Simulation summary

According to r2SCAN+rVV10, the etch step (*O)2SiCl2 + HF(g) → (*O)SiCl2F + *OH (HF breaking the Si-O back bond; once the site has reacted with 1 HCl) on a-SiO2 (4.1 OH/nm²) (reacting Si: initial d(Si-O) = 1.60, 1.61 Å, d(Si-Cl) = 2.02, 2.04 Å, 1.61 Å bond broken, 1.45 nm² supercell) (remark: one patch of a glass that a learned potential made; one site of one small amorphous model; the surface is metastable, as it has a lower form; charges from the smooth valence density) has a Bader charge of the reacting Si atom at the transition state of 3.09 e, a Bader charge of the reacting O atom at the transition state of -1.56 e, a Bader charge of the reacting F atom at the transition state of -0.79 e and a Bader charge of the reacting H atom at the transition state of 0.71 e.